DFT results

| Crystal | System | Method | Remark | Result |
|---|---|---|---|---|
| interstitial H near the interface of SiO2 on Si(001) under 1.5% biaxial tension | 5.5 Å into the amorphous SiO2 from interface 1, bonded to 1 O at charge +1, bonded to 1 Si at charge -1 | HISS | one site in one model; one charge is only metastable; the same calculation in HSE06 missed its lab check | transition level above valence band of Si (+1/0) 1.65 eV |
| V_O near the interfaces of a HfO2/SiO2 bilayer on Si(001) | 0.1 Å into the amorphous SiO2 from interface 1, the upper (001) face of Si against SiO2, at a site bonded to 2 Si | HSE06 | one site in one model; one charge is only metastable; this method missed its lab check | transition level above valence band of Si (-1/-2) 1.50 eV; transition level below conduction band of Si (-1/-2) -0.38 eV; transition level above valence band of amorphous SiO2 (-1/-2) 5.45 eV; transition level below conduction band of amorphous SiO2 (-1/-2) 2.02 eV; transition level above valence band of amorphous HfO2 (-1/-2) 4.70 eV; transition level below conduction band of amorphous HfO2 (-1/-2) 0.85 eV |